Compound	Case	Functional	Remark	Result
amorphous In-Ga-Zn oxide (In:Ga:Zn = 3:2:1)	Zn atom (bonded to 4 O at 1.89 to 2.21 Å), defect-free, quenched sample 3	HSE06 on r2SCAN geometries	such values missed their lab check; a learned potential made the glass	⁶⁷Zn quadrupole coupling constant (C_Q) 44.6 MHz
amorphous In-Ga-Zn oxide (In:Ga:Zn = 2:1:3)	Zn atom (bonded to 4 O; 2.70 Å from the defect) at an O vacancy holding two H (charge 0; as two H on metals; the missing O was bonded to 3 In and 1 Zn; nearest metals In at 2.0 Å, In at 2.1 Å, Zn at 2.5 Å, In at 2.6 Å and Zn at 3.2 Å)	r2SCAN	such values missed their lab check; a learned potential made the glass; the sign means little, as η is near 1	⁶⁷Zn quadrupole coupling constant (C_Q) 21.3 MHz; asymmetry η_Q of the quadrupole coupling tensor 0.95